Calculated properties

compound & case & method & remark & result \\
\hline
vacuum-separated HfO₂ (100) slab containing 8 cation planes and constructed from the tetragonal structure (space group P42/nmc) & indices for (a, b, c) = (3.6, 3.6, 5.2) Å, 5 H₂O(ads) per 37 Å² on each side & one-shot HSE06 on r2SCAN+rVV10 orbitals and geometries & the same calculation in r2SCAN+rVV10 missed its lab check; it may have no barrier to the lower form; rough, as the bare film leaves this phase; only metastable & binding energy per adsorbed H₂O relative to the pristine film (negative for favorable binding) -0.832 eV \\
Pca2_1 Hf₀.₅Zr₀.₅O₂ (101) slab in vacuum (8 cation layers) & polar c axis, layer-by-layer Hf/Zr ordering, 3 adsorbed H₂O per face per 37 Å² surface unit cell & r2SCAN on r2SCAN+rVV10 geometries & the same calculation in r2SCAN+rVV10 missed its lab check; includes the effect of the field from its faces' net charge; it may have no barrier to the lower form; only metastable & binding energy per adsorbed H₂O relative to the pristine film (negative for favorable binding) -1.461 eV \\
vacuum-separated ZrO₂ (100) slab containing 8 cation planes and constructed from the tetragonal structure (space group P42/nmc) & indexed with a = 3.6 Å, b = 3.6 Å, c = 5.2 Å, O adatoms in a peroxo configuration, 1 per 37 Å² cell on each face & r2SCAN+rVV10 & not checked against measurements; it may have no barrier to the lower form; rough, as the bare film leaves this phase; only metastable & energy of the peroxide-bearing film minus that of the bare film and the O₂ consumed, per added O 0.585 eV \\